Simulation summary

Task: estimate the WC result for orthorhombic Al9NbTaTi (Fmm2) (under +1.5% shear between [001] and [010]).
Answer: electronic density of states near the Fermi level (within about 0.4 eV) 0.269 states/eV per atom

Q: What does revPBE give for monoclinic bismuth iron oxide (BiFeO3) (C2/m) (remark: not the ground state)?
A: The electronic density of states near the Fermi level (within about 0.4 eV) is 0.526 states/eV per atom, the spin polarization near E_F is -51.47 % and the largest atomic spin magnetic moment is 3.276 μB.
Experimentally, BiFeO3 (R3c) has an ordered moment of 3.8 μB (for Fe, approximate).

Task: estimate the DFT (PBEsol) result for Ni2Si (Pnma) (+3% uniaxial strain along [100], other dimensions held).
Answer: electronic density of states near the Fermi level (within about 0.4 eV) 0.410 states/eV per atom, E_strain 6.874 meV per atom and uniaxial stress σ (positive in tension) 6.387 GPa

Q: What does DFT (PBEsol) give for trigonal MoTiN2 (P-3m1)?
A: The electronic density of states near the Fermi level (within about 0.4 eV) is 0.396 states/eV per atom.

Task: estimate the DFT (LDA) result for trigonal ReMo3S4Se4 (P3m1).
Answer: electronic density of states near the Fermi level (within about 0.4 eV) 0.251 states/eV per atom and largest atomic spin magnetic moment 0.003 μB

Task: estimate the DFT (PBEsol) result for tetragonal NbCrS2O10 (P4) (remark: doubtful).
Answer: electronic density of states near the Fermi level (within about 0.4 eV) 0.271 states/eV per atom and spin polarization near E_F 47.51 %

Task: estimate the rev-vdW-DF2 result for hexagonal VCrAs2Cl2 (P-6m2) (lattice parameters set to CrTaAs2Cl2 values).
Answer: electronic density of states near the Fermi level (within about 0.4 eV) 0.574 states/eV per atom, spin polarization near E_F 27.96 % and largest atomic spin magnetic moment 0.740 μB

Task: estimate the PBE+D3(BJ) result for hexagonal ReMo3S8 (P-6m2) (-1.5% biaxial strain parallel to (0001)).
Answer: electronic density of states near the Fermi level (within about 0.4 eV) 0.238 states/eV per atom, E_strain 5.069 meV per atom and mean in-plane stress (negative in compression) -3.391 GPa

Task: estimate the DFT (PBEsol) result for low-temperature Sn2Ni3 (-2% biaxial strain parallel to (001)).
Answer: electronic density of states near the Fermi level (within about 0.4 eV) 0.546 states/eV per atom, E_strain 10.80 meV per atom and mean in-plane stress (negative in compression) -6.114 GPa

Q: What does DFT (r2SCAN) give for VTa2NbO8 (Imm2)?
A: The electronic density of states near the Fermi level (within about 0.4 eV) is 0.243 states/eV per atom, the spin polarization near E_F is 36.68 % and the largest atomic spin magnetic moment is 1.732 μB.

Task: estimate the MS2 result for trigonal Nb4CAs3 (P3m1).
Answer: electronic density of states near the Fermi level (within about 0.4 eV) 0.499 states/eV per atom

Task: estimate the DFT (PBEsol) result for Al8C3Ge3 (C2/m) (on the lattice of Al8C3Si3).
Answer: electronic density of states near the Fermi level (within about 0.4 eV) 0.231 states/eV per atom

Q: What does DFT (PBEsol) give for monoclinic Ti3Zr4N7 (C2/m) (-1% biaxial strain parallel to (001))?
A: The electronic density of states near the Fermi level (within about 0.4 eV) is 0.360 states/eV per atom, the E_strain is 3.709 meV per atom and the mean in-plane stress (negative in compression) is -5.376 GPa.

Q: What does rSCAN give for orthorhombic Cr4Nb4CN3 (Amm2)?
A: The electronic density of states near the Fermi level (within about 0.4 eV) is 0.395 states/eV per atom.

Q: What does DFT (LDA) give for tetragonal Cu9CoPt2 (P4/mmm)?
A: The electronic density of states near the Fermi level (within about 0.4 eV) is 0.642 states/eV per atom, the spin polarization near E_F is -39.29 % and the largest atomic spin magnetic moment is 1.318 μB.

Q: What does DFT (PBE) give for Mn2FeCo3Ni6 (Pmm2)?
A: The electronic density of states near the Fermi level (within about 0.4 eV) is 1.075 states/eV per atom, the spin polarization near E_F is -17.63 % and the largest atomic spin magnetic moment is 3.059 μB.

Q: What does DFT (LDA) give for monoclinic Zr4GeSb7 (Pm) ((001) biaxial strain, ε_∥ = +1.6%, ε_⊥ = 0)?
A: The electronic density of states near the Fermi level (within about 0.4 eV) is 0.327 states/eV per atom.

Q: What does DFT (PBEsol) give for trigonal WReS4 (P-3m1) (lattice parameters set to TaWS4 values)?
A: The electronic density of states near the Fermi level (within about 0.4 eV) is 0.462 states/eV per atom and the largest atomic spin magnetic moment is 0.000 μB.

Q: What does DFT (r2SCAN) give for monoclinic Mo5TaN6 (C2/m)?
A: The electronic density of states near the Fermi level (within about 0.4 eV) is 0.394 states/eV per atom.

Task: estimate the DFT (PBE) result for rhombohedral Sn2GeSi4 (R3m) (+0.5% biaxial strain parallel to (0001)).
Answer: electronic density of states near the Fermi level (within about 0.4 eV) 0.138 states/eV per atom, E_strain 0.452 meV per atom and mean in-plane stress (negative in compression) 0.678 GPa

Task: estimate the DFT (LDA) result for monoclinic HMnO2 (P21/c) (ε = +3% along [100], all other strain components zero).
Answer: electronic density of states near the Fermi level (within about 0.4 eV) 0.443 states/eV per atom, spin polarization near E_F -86.95 %, largest atomic spin magnetic moment 1.876 μB, E_strain 6.882 meV per atom and uniaxial stress σ (positive in tension) 11.20 GPa

Q: What does DFT (r2SCAN) give for orthorhombic Ti8Si7Ge (Fmmm)?
A: The electronic density of states near the Fermi level (within about 0.4 eV) is 0.539 states/eV per atom.

Task: estimate the PBE+D3(BJ) result for orthorhombic SnMo3S4Se4 (Pmm2) ((010) biaxial strain, ε_∥ = -2.25%, ε_⊥ = 0).
Answer: electronic density of states near the Fermi level (within about 0.4 eV) 0.246 states/eV per atom and mean in-plane stress (negative in compression) -4.124 GPa

Task: estimate the DFT (PBEsol) result for monoclinic Ta2ZrC3 (P21/m).
Answer: electronic density of states near the Fermi level (within about 0.4 eV) 0.285 states/eV per atom